Computed values

Hf2TiNi4Ge4 in Immm, +1.6% uniaxial strain along [010] by DFT-r2SCAN -> lattice constant a 3.859 angstrom, b 6.517 angstrom, cell length c 12.69 angstrom, volumetric mass density 9.678 g/cm^3, average nearest-neighbor distance ⟨d$_{NN}$⟩ 2.459 angstrom, d$_{min}$(Ge–first shell) 2.350 angstrom
Sr2RhCoSi2 in P-4m2, +3.6% biaxial strain in the (001) plane by DFT-PBEsol -> cell volume per atom 23.0 Å^3/atom
Pt$_5$Cu in Amm2, No. 38 by SevenNet-l3i5 (machine-learned potential) -> wavenumber of the lowest-lying optical phonon at the Brillouin zone centre (negative if imaginary) 46.17 1/cm
CuScSeTe in R3m, No. 160 by PET-OMat-S (machine-learned potential) -> cell volume per atom 27.4 Å^3/atom
ScAgHfTe$_4$ in Imma, No. 74 by PET-MAD-S 1.6 (machine-learned potential) (remark: without LO-TO splitting) -> ω$_{max}$(Γ) 235 1/cm
SnPt2SSe5 in Cm by HSE06+D3(BJ) (remark: doubtful: it includes the strain energy of another functional's geometry) -> E$_{form}$ -0.47 eV per atom
Pt$_2$AuCu$_2$Pd$_3$ in C2/m, No. 12 by DFT-PBEsol -> cell volume per atom 14.3 Å^3/atom
Pr$_2$Zr$_2$O$_5$S$_2$ in I4/mmm, No. 139, under biaxial strain of -1.5% in the (001) plane by DFT-PBEsol -> lattice strain perpendicular to the (001) planes 1.442 %
CS$_2$ in Pbcn, No. 60 by BEEF-vdW -> cell volume per atom 32.2 Å^3/atom
Sn$_3$C$_4$ in C2/m, No. 12 by AM05 -> computed bandgap energy 0.00 eV
C$_{14}$H$_{30}$Cl$_2$N$_4$O$_8$ in P1, No. 1, under 1 GPa pressure by HSE06+D3(BJ) -> computed bandgap energy 6.14 eV
Cu$_3$IrIn$_8$ in Pm-3m, No. 221 by HISS -> compression modulus 76 GPa
LN-type ZnTiO$_3$, under uniaxial strain of +3.6% in the [0001] direction by DFT-HSE06 -> lattice constant a 5.049 angstrom, cell length c 14.23 angstrom, volumetric mass density 5.114 g/cm^3, average nearest-neighbor distance ⟨d$_{NN}$⟩ 1.883 angstrom, d$_{min}$(Zn–first shell) 2.036 angstrom, longest Zn bond length in the first coordination shell 2.238 angstrom; vs measured: unstrained ZnTiO3 (LiNbO3 type, R3c): a = 5.095, c = 13.718 Å; unstrained ZnTiO3 (R-3): density = 5.16 g/cm³
C$_4$H$_6$O$_2$ in Fdd2, No. 43 by HSE06+D3(BJ) (remark: doubtful) -> orientationally averaged effective hole mass (harmonic average) 4.881 m₀
BaAg$_2$MnTe$_4$ in I222, No. 23 by DFT-PBEsol -> volumetric mass density 6.508 g/cm^3, average nearest-neighbor distance ⟨d$_{NN}$⟩ 2.707 angstrom, lattice constant a 7.267 angstrom, b 7.830 angstrom, cell length c 8.236 angstrom, Te-site bond length averaged over the 3 nearest neighbours 2.760 angstrom
IrPt$_2$PdSi$_4$ in Pm, No. 6, under biaxial strain of +2% in the (010) plane by DFT (LDA) -> cell volume per atom 14.6 Å^3/atom